monoclinic MoTe4W (space group Cm, No. 8) was studied in vdW-DF2 (remark: doubtful: it includes the strain energy of another functional's geometry), where its ΔH_f equals 0.2 eV atom⁻¹.
Within PBEsol, the (001) surface of Hf2TiN3 (space group Immm) (18.7 Å film) is found to have a DOS within ~0.2 eV of E_F of 0.481 states/eV per atom.
Substitutional Cu on the Cd site (Cu_Cd) (site 1 of 2) in trigonal Cd2MgO4Zn (space group P3m1, No. 156) (1 out of 8) was studied in HSE06, where its calculated HOMO-LUMO gap equals 0.000 eV.
Within r2SCAN+D3(BJ), a sheet of In3GaTe4 (space group Pm) (1 layer) is found to have an effective mass of electrons of 0.21 m₀.
Within PBE, substitutional As on the Si site (As_Si) in cubic SrSi2 (strontium disilicide) (space group P4332, No. 212) (1 out of 16) (remark: doubtful: it includes the strain energy of another functional's geometry) is found to have a substitution energy of -0.1 eV.
monoclinic AsIn3NSb (space group Cm, No. 8) was studied in LAK (remark: doubtful: it includes the strain energy of another functional's geometry), where its ΔH_f equals -0.1 eV atom⁻¹.
orthorhombic NiSi2Zr (space group Pmn21, No. 31) was studied in PET-OMat-S (machine-learned potential), where its softest optical mode frequency at q = 0 (negative if unstable) equals 105.4 cm^-1.
Within optB88-vdW, scheelite-type zirconium germanate(001) surface (thickness t = 7.9 Å) is found to have a valence band maximum below the vacuum level of 7.6 eV.
Within r2SCAN, substitutional N on the O site (N_O) (next to 3 Sn and 1 Zn) in orthorhombic MgO10Sn4Zn (space group Amm2, No. 38) (dopant: N, 5%) is found to have a total spin magnetic moment of the cell of 1 Bohr magnetons and a maximum spin magnetic moment on a single atom of 0.574 Bohr magnetons.
As measured, SiO2 (phase not stated) has a mean surface energy of 0.287 J/m² (surface free energy in vacuo). Within PBEsol+D3, a (110) slab of orthorhombic tridymite (silica) (space group C2221, No. 20) (thickness t = 13.2 Å) (remark: doubtful: it includes the strain energy of another functional's geometry) is found to have a surface energy σ of 1.9 J/m².
Within PET-OMat-S (machine-learned potential), monoclinic CuNiS2Se2 (space group P2/m, No. 10) is found to have a B_0 of 79 GPa.
monoclinic Ga4Se3Te (space group Cm, No. 8) was studied in r2SCAN (remark: doubtful: it includes the strain energy of another functional's geometry), where its ΔH_f equals -0.6 eV atom⁻¹.
In the lab, AlAs (F-43m) shows an ionisation energy of 6 eV. Within PBE0@PBE, wurtzite aluminum arsenide(11-20) surface (space group P63mc, No. 186) (thickness t = 8.1 Å) is found to have a valence band maximum below the vacuum level of 6.3 eV.
Substitutional B on the C site (B_C) in tetragonal CGe2Si3 (space group I-4m2, No. 119) (1 out of 5) was studied in PBE (remark: doubtful: it includes the strain energy of another functional's geometry), where its substitution energy equals -1.0 eV.
MgZnO2 (space group P3m1) was studied in PBE, where its V/N equals 12 Å3/atom.
A neutral O vacancy defect (Vac_O) in hexagonal Al2CO (aluminum monoxycarbide) (space group P-6m2, No. 187) (32-atom host supercell, chemical potentials taken from the elemental phases) was studied in WC (remark: doubtful: it includes the strain energy of another functional's geometry), where its formation energy E_f equals 5.5 eV.